DFT-HSE06 predicts that La2Rh4IrAs3 in P-4m2 (remark: doubtful: it includes the strain energy of another functional's geometry) has an E_form of -1.0 eV/atom.